DFT results

1. (100) tetragonal AlO4V surface in I-4m2, d_slab = 7.4 Å: LDA VBM depth below vacuum 8.33 eV
2. trigonal MoSSe in P-3m1: PBE+D3(BJ) theoretical lowest direct band-gap energy E_dir 1.587 eV
3. tetragonal AuPt in P4/mmm: GGA-PBEsol a-axis lattice constant 2.808 angstrom, cell length c 4.091 angstrom, crystal density 20.19 g/cm^3, average nearest-neighbor distance 2.808 angstrom, separation of the closest pair of atoms 2.808 angstrom
4. hexagonal GaInO3 in P63/mmc, substitutional Zn on the Ga site (ZnGa), substituted fraction x = 1/6: GGA-PBE a-axis lattice constant 3.380 angstrom, cell length c 12.23 angstrom, avg. dopant–NN distance (5 neighbors) 2.031 angstrom, ΔV_atom/V_atom 0.752 %
5. cubic Co3Mo in Pm-3m: GGA-PBEsol near-Fermi-level density of states (DOS, window half-width ≈ 0.2 eV) 0.865 states/eV per atom, mean carrier speed at the Fermi energy 2.388 10⁵ m/s, spin polarization near the Fermi level -2.42 %, maximum site-projected spin moment 0.207 μB
6. rhombohedral ordered Hf1.5Zr0.5MoN3 in R3: LDA near-Fermi-level density of states (DOS, window half-width ≈ 0.4 eV) 0.446 states/eV per atom
7. AlGaP2 in Pmmn, (001) surface, 7.2 Å film: GGA-PBEsol average nearest-neighbor distance 2.435 angstrom, slab thickness between the outermost nuclei 5.522 angstrom, separation of the closest pair of atoms 2.433 angstrom
8. rhombohedral BiNaS2 in R-3m, neutral vacancy on the Na sublattice (VNa), 28-atom host supercell: GGA-PBE average displacement of first-nearest-neighbor atoms away from the defect site 0.092 angstrom, maximum displacement of a host atom from its unrelaxed position 0.113 angstrom
9. tetragonal ordered In0.25Ga0.25Al0.5N in I-4, substitutional Sn on the Al site (SnAl) (site 2 of 2), substituted fraction x = 1/8: GGA-PBEsol theoretical maximum gap around the Fermi energy 1.489 eV, theoretical energy gap between occupied and unoccupied states 0.000 eV
10. β-InSe, neutral In on the Se site (InSe), 32-atom host supercell: PBE+D3 (remark: doubtful: the moment doesn't fit the electron count, so bands are partly filled on this k-mesh) cell spin magnetic moment 0.548 μB, maximum site-projected spin moment 0.141 μB
11. monoclinic Ga5InTe6 in Cm, atomically thin sheet, 1L: r2SCAN+D3(BJ) average nearest-neighbor distance 2.576 angstrom, thickness t measured between outermost atomic centres 5.047 angstrom, a-axis lattice constant 7.116 angstrom
12. tetragonal CdMoO6Te in P-421m, atomically thin sheet, 2L: r2SCAN+rVV10 E_vac − E_CBM 4.89 eV